{"compound": "CrMo₃C₂N₂", "space_group": "#156", "system": "(112̄0) surface, film 4.2 angstroms in thickness", "method": "HSE03", "DOS within ~0.2 eV of E_F [states/eV per atom]": 0.494}
{"compound": "CaNbRh₂", "system": "(110)-oriented slab, ~9 Å thick, indexed on the ordered crystal's axes, outermost Ca replaced by Li", "method": "HSE06", "DOS within ~0.2 eV of E_F [states/eV per atom]": 0.695}